Simulation summary

CH$_3$CH(C)CH$_3$* → CH$_3$C(C)CH$_3$* + H* on Al/Co-terminated CoAl(110) / r²SCAN+rVV10//rev-vdW-DF2 (remark: the same calculation in rev-vdW-DF2 missed its lab check; the slab's lower magnetic state isn't used) / activation barrier from the adsorbed reactant: 0.54 eV
cyclo[CH(CH$_2$CH$_3$)CH$_2$CH$_2$CH$_2$CH$_2$CH$_2$]* → cyclo[C(CH$_2$CH$_3$)CH$_2$CH$_2$CH$_2$CH$_2$CH$_2$]* + H* on Ru(0001) / r²SCAN+rVV10//rev-vdW-DF2 (remark: the same calculation in rev-vdW-DF2 missed its lab check) / activation barrier from the adsorbed reactant: 0.91 eV / energy of the transition state relative to the gas-phase reactant: -0.25 eV
surface reaction CH$_3$CH(CH$_3$)NCHCH_ads → CH$_3$CH(CH$_3$)N_ads + C$_2$H$_2$_ads at the Ni/Si-terminated (111) surface of NiSi / RPBE//rev-vdW-DF2 (remark: the surface itself rearranges) / activation barrier from the adsorbed reactant: 1.54 eV
CNH$_2$* → NH$_2$* + C* on Ir(111) / RPBE//rev-vdW-DF2 / activation barrier from the adsorbed reactant: 1.91 eV
formation of Ta(CH$_3$O)* and an adsorbed nitrogen atom from Ta(CH$_3$O)N* on nitrogen-terminated ε-TaN(10$\bar{1}$1) / optB88-vdW//rev-vdW-DF2 (remark: the same calculation in rev-vdW-DF2 missed its lab check; the saddle has no imaginary mode on a rigid slab) / activation barrier from the adsorbed reactant: 1.24 eV
loss of the CH$_2$C(CH)CH$_2$ ligand from Ru(CH$_2$C(CH)CH$_2$)* to give Ru* + CH$_2$C(CH)CH$_2$* on the Al termination of RuAl(100) / RPBE//rev-vdW-DF2 / activation barrier from the adsorbed reactant: 0.73 eV
the reaction Mo((CH3)3CN)2(N(CH3)2)2* → Mo((CH3)3CN)2(N(CH3)2)* + N(CH3)2* on Mo(321) / RPBE//rev-vdW-DF2 / activation barrier from the adsorbed reactant: 0.57 eV / energy of the transition state relative to the gas-phase reactant: -0.18 eV
reaction Ti(N(CH3)2)2(NH2)Cl2* → Ti(N(CH3)2)2(NH2)Cl* + Cl* on N/Ti-terminated TiN(100) / optB88-vdW//rev-vdW-DF2 (remark: the same calculation in rev-vdW-DF2 missed its lab check) / activation barrier from the adsorbed reactant: 0.56 eV
splitting off of C from adsorbed CHCHCHC, leaving adsorbed CHCHCH, on Si-terminated tetragonal WSi$_2$(112) / rev-vdW-DF2 (remark: this method missed its lab check; the surface itself rearranges; the barrier may be too low, as DFT didn't follow the whole path; a much lower path may exist) / activation barrier from the adsorbed reactant: 1.69 eV
the reaction SiF4* → SiF3* + F* on Si-terminated hexagonal MoSi2(10-11) / RPBE//rev-vdW-DF2 / activation barrier from the adsorbed reactant: 1.17 eV / energy of the transition state relative to the gas-phase reactant: 1.25 eV
the reaction Al(C2H5)(EtCp)* → Al(C2H5)* + (EtCp)* on Al/Ir-terminated IrAl(110) / RPBE//rev-vdW-DF2 / activation barrier from the adsorbed reactant: 0.33 eV
Cl transfer from adsorbed SiBrCl to the Si/Ti-terminated C54-TiSi$_2$(131) surface (unit cell with a < b < c) to give SiBr* and Cl* / r²SCAN+rVV10//rev-vdW-DF2 (remark: the same calculation in rev-vdW-DF2 missed its lab check; the top lies below the separated reactants or products) / activation barrier from the adsorbed reactant: 0.02 eV